r2SCAN meta-GGA run on CsPtS₂O₈ in P1̄ finished: average frequency weighted by the Cs partial VDOS = 59 cm^-1, average frequency weighted by the Pt partial VDOS = 147 cm^-1, average frequency weighted by the S partial VDOS = 643 cm^-1, average frequency weighted by the O partial VDOS = 510 cm^-1
r2SCAN+rVV10 run on BiMnIn2S6 in P21/m finished: arithmetic mean of the phonon frequencies = 188 cm^-1, Debye temperature Θ_D based on the mean phonon frequency ⟨ω⟩ = 360 K, widest phononic band gap = 24 cm^-1, zero-point energy = 34.9 meV per atom, mass-specific isochoric heat capacity at 298 K = 0.335 J/(g K)
r2SCAN meta-GGA run on RbPtS₂O₈ in P1̄ finished: average frequency weighted by the Rb partial VDOS = 71 cm^-1, average frequency weighted by the Pt partial VDOS = 147 cm^-1, average frequency weighted by the S partial VDOS = 645 cm^-1, average frequency weighted by the O partial VDOS = 513 cm^-1